Calculated properties

With r²SCAN, we obtain for Ru2AlB2 (space group Cmmm) (no spin) a theoretical density of 7.93 g/cm3, an E_coh of 6.09 eV per atom and a DOS(EF) of 0.319 per eV per atom.
Calculations on Zn4P5I (space group #82) with r²SCAN yield a theoretical density of 4.33 g/cm3, an E_compound − E_competing phases of 51 meV/atom and an E_coh of 2.74 eV per atom.
With GGA-PBEsol, we obtain for NiLi2Si (space group #194) a theoretical density of 3.11 g/cm3 and a DOS(EF) of 0.55 per eV per atom.
With r2SCAN+rVV10, we obtain for ordered GaPSe0.75S3.25 (space group #1) a theoretical density of 3.08 g/cm3 and an E_compound − E_competing phases of 10 meV/atom.
Calculations on Tl2NiMnO6 (space group R-3) with r2SCAN+U yield a theoretical density of 9.26 g/cm3 and an E_compound − E_competing phases of 40 meV/atom.
Calculations on AgAcTl2Te3 (space group #160) with r2SCAN+rVV10 yield a theoretical density of 7.54 g/cm3, an E_compound − E_competing phases of 32 meV/atom and an E_coh of 3.59 eV per atom.
Calculations on In2SrSe2 (space group #166) with r2SCAN+rVV10 yield a theoretical density of 5.43 g/cm3, an E_compound − E_competing phases of 63 meV/atom and an E_coh of 3.68 eV per atom.
Calculations on Bi2HoO4I (space group #123) with r²SCAN yield a theoretical density of 8.72 g/cm3 and an E_compound − E_competing phases of -51 meV/atom.
Calculations on ZnSrH (space group #63) with r2SCAN+rVV10 yield a theoretical density of 3.98 g/cm3, an E_coh of 2.35 eV per atom and a DOS(EF) of 0.323 per eV per atom.
Calculations on CuScGe (space group #129) with r²SCAN yield a theoretical density of 6.07 g/cm3, an E_compound − E_competing phases of 35 meV/atom, an E_coh of 4.61 eV per atom and a DOS(EF) of 0.27 per eV per atom.
Calculations on nickel ditelluride (space group #205) with GGA-PBEsol yield a theoretical density of 8.32 g/cm3 and a DOS(EF) of 0.37 per eV per atom. Experiment gives NiTe2 (melonite, P-3m1) a density of 7.58 g/cm³ (298 K, X-ray cell volume).
With r2SCAN+rVV10, we obtain for dichromium trisulfide (space group #71) a theoretical density of 3.78 g/cm3 and an E_coh of 4.32 eV per atom. Measurements on Cr2S3 (hexagonal) find a density of 3.8 g/cm³ (298 K). Measurements on Cr2S3 (phase not stated) find a cohesive energy of 4.05 eV per atom (heats of formation).
Calculations on Ruddlesden-Popper dibarium stannate with r²SCAN yield a theoretical density of 6.60 g/cm3, an E_compound − E_competing phases of -30 meV/atom and an E_coh of 5.28 eV per atom. In experiments on Ba2SnO4 (I4/mmm), the density is 6.4 g/cm³ (nanostructure, experimental, nanocrystalline powder, hydrostatic in toluene).
With r²SCAN, we obtain for HfNaCsF6 (space group #216) a theoretical density of 4.44 g/cm3, an E_compound − E_competing phases of 33 meV/atom and an E_coh of 5.15 eV per atom.
Calculations on LiSrN (space group P42/mmc) with optB86b-vdW yield a theoretical density of 3.36 g/cm3.
With r²SCAN, we obtain for Tc3As7 (space group #146) a theoretical density of 7.33 g/cm3, an E_compound − E_competing phases of 427 meV/atom, an E_coh of 3.72 eV per atom and a DOS(EF) of 0.73 per eV per atom.
Calculations on LuPtSi (space group Pnma) with r²SCAN yield a theoretical density of 12.44 g/cm3, an E_compound − E_competing phases of -44 meV/atom, an E_coh of 6.16 eV per atom and a DOS(EF) of 0.35 per eV per atom.
With r²SCAN, we obtain for Al4AuLaSi2 (space group #166) a theoretical density of 5.08 g/cm3, an E_compound − E_competing phases of -4 meV/atom, an E_coh of 4.37 eV per atom and a DOS(EF) of 0.22 per eV per atom.
With r2SCAN+rVV10, we obtain for Li2TeCl6 (space group #136) a theoretical density of 2.86 g/cm3, an E_compound − E_competing phases of 32 meV/atom and an E_coh of 2.87 eV per atom.
With r²SCAN, we obtain for Ba2IrO4 (space group I4/mmm) a theoretical density of 8.19 g/cm3, an E_compound − E_competing phases of 14 meV/atom, an E_coh of 5.35 eV per atom and a DOS(EF) of 0.38 per eV per atom.
Calculations on ThAg2F6 (space group #189) with r²SCAN yield a theoretical density of 7.27 g/cm3, an E_compound − E_competing phases of -2 meV/atom and an E_coh of 4.88 eV per atom.
With r²SCAN, we obtain for K2ThF6 (space group P-62m) a theoretical density of 4.95 g/cm3, an E_compound − E_competing phases of -28 meV/atom and an E_coh of 5.33 eV per atom. In the lab, it shows a density of 4910 kg/m³ (hexagonal).
With r²SCAN, we obtain for SrMgIn6 (space group Fm-3m) a theoretical density of 6.33 g/cm3, an E_compound − E_competing phases of 94 meV/atom, an E_coh of 2.44 eV per atom and a DOS(EF) of 0.44 per eV per atom.
With r²SCAN, we obtain for TaInSr2O6 (space group #14) a theoretical density of 7.01 g/cm3, an E_compound − E_competing phases of -42 meV/atom and an E_coh of 6.08 eV per atom.